Simulation summary

the (100) Bi2O2Se surface in C2/c (top layer Bi, then O) was studied in r2SCAN+rVV10, where its outward relaxation of surface Bi atoms relative to the slab center equals -0.07 angstrom.